Computed values

Within DFT (LDA), the Ti₂N₂O(010) surface (Cmc2₁, No. 36) (slab thickness = 12.0 Å) is found to have an ionization potential of 4.9 eV.